{"formula": "Sc6RuSe2", "sg": "P-62m", "xc": "PBEsol", "E_form [eV/atom]": -0.9}
{"formula": "orthorhombic HgZnSn2Sb4", "sg": "Aem2", "xc": "GAM", "remark": "doubtful: it includes the strain energy of another functional's geometry", "E_form [eV/atom]": 0.1}
{"formula": "tetragonal ScPt6Bi", "sg": "P4/mmm", "xc": "r2SCAN", "E_form [eV/atom]": -0.6}
{"formula": "trigonal MgCd2F6", "sg": "P-31m", "xc": "PBEsol", "E_form [eV/atom]": -2.5}
{"formula": "trigonal W2V2STe7", "sg": "P3m1", "xc": "r2SCAN+rVV10", "E_form [eV/atom]": -0.3}
{"formula": "orthorhombic MgGe6", "sg": "Cmcm", "xc": "PET-OMat-S (machine-learned potential)", "E_form [eV/atom]": 0.1}
{"formula": "orthorhombic Cu2BiSbS2Cl4", "sg": "Amm2", "xc": "r2SCAN", "remark": "doubtful: it includes the strain energy of another functional's geometry", "E_form [eV/atom]": -0.7}
{"formula": "orthorhombic Zn5SnSe4Te2", "sg": "Pmm2", "xc": "r2SCAN", "E_form [eV/atom]": -0.2}
{"formula": "rosiaite-type nickel antimonate", "xc": "PBEsol", "E_form [eV/atom]": -1.3}
{"formula": "tetragonal InGaPSb", "sg": "P-4m2", "xc": "PET-MAD-S 1.6 (machine-learned potential)", "E_form [eV/atom]": -0.3}
{"formula": "trigonal BaZrPd2Sb2", "sg": "P-3m1", "xc": "WC", "remark": "doubtful: it includes the strain energy of another functional's geometry", "E_form [eV/atom]": -0.9}
{"formula": "monoclinic LiSeAsO", "sg": "Cm", "xc": "RPA@r2SCAN", "E_form [eV/atom]": -1.0}